Calculations on the point defect $\mathrm{N_{O}}$ (site 2 of 3) in CrO$_{3}$ (chromium trioxide) (space group Ama2) (x_N = 16.7%) with rVV10 yield a total spin moment m$_{s}$ of the cell of 1 Bohr magnetons and a largest on-site spin moment of 0.433 Bohr magnetons.

With r²SCAN, we obtain for the point defect $\mathrm{Vac_{Mg}}$ (q = 0) (site 2 of 2) in ordered Mg$_{0.6}$Zn$_{0.4}$O (space group R$\bar{3}$m) (40-site supercell) a total spin moment m$_{s}$ of the cell of 2 Bohr magnetons and a largest on-site spin moment of 0.216 Bohr magnetons.

Calculations on the point defect $\mathrm{Sc_{Sr}}$ (site 1 of 2) in ordered Ba$_{0.25}$Sr$_{0.75}$F$_{2}$ (space group C2/m) (x_Sc = 11.1%) with PBEsol (remark: doubtful: the moment doesn't fit the electron count, so bands are partly filled on this k-mesh) yield a total spin moment m$_{s}$ of the cell of 0.889 Bohr magnetons and a largest on-site spin moment of 0.584 Bohr magnetons.

With vdW-DF-C09, we obtain for a neutral Ti-site vacancy (site 2 of 2) in HfNbTi2O8 (space group Cmm2, no. 35) (24 atoms/cell) a total spin moment m$_{s}$ of the cell of 0.003 Bohr magnetons and a largest on-site spin moment of 0.001 Bohr magnetons.

With LDA, we obtain for Mo substituting for Ta in Li2TaSbO6 (space group R3) (1 in 4) a total spin moment m$_{s}$ of the cell of 0.998 Bohr magnetons and a largest on-site spin moment of 0.642 Bohr magnetons.

Calculations on the point defect $\mathrm{Br_{Te}}$ in NiAs-type chromium monotelluride (x_Br = 8.33%) with HSEsol yield a total spin moment m$_{s}$ of the cell of 49 Bohr magnetons and a largest on-site spin moment of 4.064 Bohr magnetons.

With PBEsol, we obtain for the point defect $\mathrm{Vac_{Si}}$ (q = 0) in β-silicon nitride (28-site supercell) (remark: doubtful: the moment doesn't fit the electron count, so bands are partly filled on this k-mesh) a total spin moment m$_{s}$ of the cell of 3.695 Bohr magnetons and a largest on-site spin moment of 0.652 Bohr magnetons.

With r²SCAN, we obtain for the point defect $\mathrm{Vac_{Ga}}$ (q = 0) (site 4 of 5) in Ga$_{5}$InN$_{6}$ (space group P1) (24-site supercell) (remark: doubtful: two programs disagree under PBEsol) a total spin moment m$_{s}$ of the cell of 3 Bohr magnetons.

With PBE, we obtain for Cd$_{2}$In$_{2}$NO$_{7}$Sc$_{2}$ (space group R3m) (distant dopant pair) a total spin moment m$_{s}$ of the cell of 2 Bohr magnetons and a largest on-site spin moment of 0.592 Bohr magnetons.

With PBEsol, we obtain for the point defect $\mathrm{O_{i}}$ (q = 0) in Mn$_{2}$O$_{6}$TiZr (space group R3) (40-site supercell) a total spin moment m$_{s}$ of the cell of 0.000 Bohr magnetons and a largest on-site spin moment of 3.797 Bohr magnetons.

With PBE+U, we obtain for N substituting for O (site 2 of 4) in BaSrTi2O6 (space group Amm2) (16.7% N) a total spin moment m$_{s}$ of the cell of 1 Bohr magnetons and a largest on-site spin moment of 0.481 Bohr magnetons.

With PBEsol+U, we obtain for the point defect $\mathrm{Zr_{Ta}}$ in ferroelectric lithium tantalate (space group R3c) (1 of 8 replaced) a total spin moment m$_{s}$ of the cell of 1 Bohr magnetons and a largest on-site spin moment of 0.084 Bohr magnetons.

With rev-vdW-DF2, we obtain for the point defect $\mathrm{As_{S}}$ (site 2 of 2) in 4H-tin disulfide (1 of 16 replaced) (remark: doubtful: the moment doesn't fit the electron count, so bands are partly filled on this k-mesh) a total spin moment m$_{s}$ of the cell of 0.872 Bohr magnetons and a largest on-site spin moment of 0.206 Bohr magnetons.

Calculations on the point defect $\mathrm{Vac_{Ge}}$ (q = 0) (site 2 of 3) in ordered Si$_{1.5}$Ge$_{1.5}$N$_{4}$ (space group Pm) (28-site supercell) with PBE yield a total spin moment m$_{s}$ of the cell of 4.002 Bohr magnetons and a largest on-site spin moment of 0.605 Bohr magnetons.

Calculations on Se substituting for I in AgI (space group I-4m2) (under +3% of biaxial strain in the (001) plane, 1 in 16) with HSE06 (remark: doubtful) yield a total spin moment m$_{s}$ of the cell of 1 Bohr magnetons.

Calculations on the point defect $\mathrm{Zn_{Al}}$ in ScAlO$_{3}$ (scandium aluminate) (space group R32) (1 of 8 replaced) with LAK yield a total spin moment m$_{s}$ of the cell of 1 Bohr magnetons and a largest on-site spin moment of 0.122 Bohr magnetons.

With mBJ, we obtain for the point defect $\mathrm{Zn_{Cr}}$ in CuCrS$_{2}$ (copper chromium disulfide) (space group R3m) (1 of 7 replaced) (remark: doubtful: the moment doesn't fit the electron count, so bands are partly filled on this k-mesh) a total spin moment m$_{s}$ of the cell of 17.15 Bohr magnetons and a largest on-site spin moment of 2.752 Bohr magnetons.

Calculations on the point defect $\mathrm{Vac_{Si}}$ (q = 0) (site 4 of 4) in ordered Si$_{0.5}$Ge$_{0.5}$ (space group P1) (32-site supercell) with mBJ (remark: doubtful) yield a total spin moment m$_{s}$ of the cell of 0.277 Bohr magnetons and a largest on-site spin moment of 0.076 Bohr magnetons.

Calculations on the point defect $\mathrm{Vac_{Cd}}$ (q = 0) in spinel cadmium indate (28-site supercell) with RPBE yield a total spin moment m$_{s}$ of the cell of 1.998 Bohr magnetons and a largest on-site spin moment of 0.286 Bohr magnetons.

With PBEsol, we obtain for the point defect $\mathrm{Vac_{Al}}$ (q = 0) in AlGaO$_{3}$ (space group R32) (40-site supercell) a total spin moment m$_{s}$ of the cell of 3 Bohr magnetons and a largest on-site spin moment of 0.328 Bohr magnetons.

With PBEsol, we obtain for the point defect $\mathrm{Vac_{Mg}}$ (q = 0) in sellaite (magnesium fluoride) (24-site supercell) a total spin moment m$_{s}$ of the cell of 2 Bohr magnetons and a largest on-site spin moment of 0.307 Bohr magnetons.

With r²SCANh+D4, we obtain for the point defect $\mathrm{Vac_{P}}$ (q = 0) (next to 1 Al and 3 In) in AlAs$_{2}$In$_{4}$P$_{3}$ (space group Cm) (30-site supercell) (remark: doubtful) a total spin moment m$_{s}$ of the cell of 1 Bohr magnetons.

With LDA, we obtain for Hf substituting for Y in YNi5 (space group P6/mmm) (1 in 6) (remark: doubtful) a total spin moment m$_{s}$ of the cell of 2.786 Bohr magnetons.

Calculations on the point defect $\mathrm{Br_{Cl}}$ (4-fold site) in Cl$_{9}$Cr$_{2}$Rb$_{3}$ (space group P6$_{3}$/mmc) (1 of 18 replaced) with LDA+U yield a total spin moment m$_{s}$ of the cell of 12 Bohr magnetons and a largest on-site spin moment of 2.779 Bohr magnetons.